Formula; Space group; Functional; net magnetization [μB/atom]
TaSi2AsP3; Pnma; DFT (r2SCAN); 0.00